First-principles data

Compound & Symmetry & System & Functional & Remark & Maximum zone-center phonon frequency (no LO-TO splitting) [1/cm] \\
\hline
diarsenic triselenide & P$\bar{3}$m1 & (0001)-plane biaxial strain: +2.4% & HSE06+D3 & without LO-TO splitting & 255 \\
SnTiSr$_{2}$O$_{6}$ & C2/m & - & PBEsol & without LO-TO splitting & 782 \\
InGaTe & P3m1 & +2% uniaxial strain along [0001] & PET-OMAD-S (machine-learned potential) & without LO-TO splitting & 136 \\
NbIrCo2 & P4/mmm & - & HSEsol & without LO-TO splitting & 270 \\